Formula, Symmetry, System, Functional, Remark, Result
Th2NiC2, I4/mmm, -, PBEsol with the coupling to phonons, -, Sommerfeld coefficient 4.73 mJ/(mol K²)
tetragonal ordered Mg0.75Hg0.25Te, I-42m, -, r²SCAN, -, V/N 34.2 Å³/atom
Y2ReC2, Pnma, -, r²SCAN, -, V/N 16.6 Å³/atom
tetragonal RuZr4, I4/m, (121) face, r²SCAN, -, surface energy γ 1.67 J/m²
chalcopyrite ZnSiAs2, I-42d, -, "PBEsol, with the gap widened to HSE06's", -, high-frequency dielectric constant with the band gap corrected to the HSE06 value 10.9; total (electronic + ionic) dielectric constant with the gap shifted to that of HSE06 12.5
orthorhombic Ba2S3Zn, Pnma, (111) face, r²SCAN, -, surface energy γ 0.57 J/m²
monoclinic As3Cu2Gd2O, P2_1/m, -, r²SCAN, -, V/N 17.9 Å³/atom
orthorhombic Na2Se2Zn, Ibam, -, r²SCAN+rVV10, -, magnetization M 0.00 μ_B/atom
cubic thallium phosphide, F-43m, temperature: 300, Boltzmann equation in PBEsol, -, average phonon linewidth-to-frequency ratio at 300 K from the Boltzmann transport equation with PBEsol 0.70 %; κ_C/(κ_P + κ_C) at T = 300 K (PBEsol phonon BTE) 1.00 %
Nb2Fe3Co, P63/mmc, -, "r²SCAN, for the best-conducting or the mean polarisation", above a zero of ε1 at 0.92 eV that is too damped to count, lowest plasmon resonance energy (max-conductivity or avg. polarization) 19.73 eV
cubic CuGa5O8, F-43m, -, r²SCAN+U, -, bulk modulus K 191 GPa
Ag2TeS2, C2/m, (11-1) surface, r²SCAN+rVV10, -, E_vac − E_F 4.50 eV
orthorhombic B2CoW2, Immm, -, "the Boltzmann equation for a metal (r²SCAN, scaled by Ziman's formula, with PBEsol's spin-orbit correction)", -, "phonon-limited resistivity at 77 K from the Ziman formula (r2SCAN, including any spin-orbit correction) 2.01 μΩ cm"
tetragonal Cd4MnTe5, I-4, -, Boltzmann equation in r²SCAN, without scattering by spins, "max/min LTC anisotropy at 300 K (DFT-r2SCAN + BTE) 1.06; lattice contribution to the thermal conductivity along the least conducting axis at 300 K, calculated by solving the BTE with the r²SCAN functional 4.74 W/mK; orientation-averaged phonon thermal conductivity at 300 K from r²SCAN Boltzmann transport calculations 4.93 W/mK; average lattice thermal conductivity at 300 K for a grain size of 50 nm (r2SCAN) 1.4 W/mK"
tetragonal BiNb5, P4_2/mmc, -, r²SCAN, -, V/N 19.0 Å³/atom
orthorhombic Ga2Te2Y7, Imm2, -, r²SCAN+rVV10, -, bulk modulus K 63 GPa
G-phase Co16Ge7Hf6, -, -, r²SCAN, -, "⟨ε_2^inter⟩ (λ = 800–2500 nm) 43.8; volume-normalized absorption cross-section of a small spherical particle in water, averaged over λ = 700–1350 nm 4.0 μm² per μm³; volume-normalized absorption cross-section of a small spherical particle in water, averaged over λ = 400–700 nm 13.0 μm² per μm³"
rhombohedral Mg3MnNi3O8, R-3m, -, "Meep, on r²SCAN+U with the gap of HSE06", -, polarization extinction ratio (PER) of the wire grid at 248 nm 10.6 dB; optical transmission through the wire-grid polarizer (WGP) at 248 nm 66 %
hexagonal Hf5NSb3, P6_3/mcm, -, r²SCAN, -, bulk modulus K 139 GPa
tetragonal In2Ir5Sn5, I4mm, -, r²SCAN, -, density 12.40 g/cm³; energy above the convex hull of competing phases 29 meV/atom; cohesive energy 4.99 eV/atom; D(E_F) 0.54 per eV per atom
inverse trirutile Cr2O6W, P4_2/mnm, "gap: G0W0, wavelength: 365, period: 100, width: 30, height: 150", "r²SCAN+U with the gap of VASP's G0W0@r²SCAN, with independent particles", -, n_film(365 nm) 2.98; optical constant k of the film at 365 nm 0.76
tetragonal AgMg2Sc2, I4/mmm, -, r²SCAN, -, "minimum over directions of the phonon-limited resistivity ρ at 300 K (r2SCAN, with SOC correction if any) 27.31 μΩ cm"
cubic Al12Re, Im-3, -, r²SCAN, -, formation energy per atom -0.14 eV/atom
tetragonal AgGaS4Zn2, I-42m, -, HSE, without LO-TO splitting, ω_max(Γ) 360 cm⁻¹
rhombohedral Sb3Sn, R-3m, -, r²SCAN, -, formation energy per atom 0.01 eV/atom
orthorhombic CsErTe3Zn, Cmcm, -, HSEsol, without LO-TO splitting, ω_max(Γ) 193 cm⁻¹
MgZn3Se4, I-42m, -, r²SCAN's bands fitted to HSE06's (with spin-orbit coupling), -, E_g used (HSE06+SOC) 2.62 eV
tetragonal Al2O6W, P4_2/mnm, -, HSE, -, calculated smallest direct gap 3.14 eV; bandgap calculated with spin–orbit coupling (SOC) 3.13 eV; density 6.43 g/cm³; energy above the convex hull of competing phases 42 meV/atom
rhombohedral Al3O6V, R3, -, r²SCAN+U, without LO-TO splitting, ω_max(Γ) 740 cm⁻¹
cubic ordered Ge0.125Si0.875, P-43m, -, Boltzmann equation in r²SCAN, -, "r2SCAN BTE coherent share of κ_lat at 300 K 0.00 %; max/min LTC anisotropy at 300 K (DFT-r2SCAN + BTE) 1.00; lattice contribution to the thermal conductivity along the least conducting axis at 300 K, calculated by solving the BTE with the r²SCAN functional 68.61 W/mK; average frequency-normalised phonon linewidth at 300 K (Boltzmann transport, r2SCAN) 0.30 %; Tr(κ_L)/3 (r2SCAN, T = 300 K) 68.61 W/mK"
tetragonal SiTe4Zn2, I-42m, -, r²SCAN, -, LTC in the direction of easiest heat flow at 300 K from the phonon Boltzmann equation at the r2SCAN level 6.91 W/mK
Sc3Se, Cmcm, (010) surface, r²SCAN, -, E_vac − E_F 3.49 eV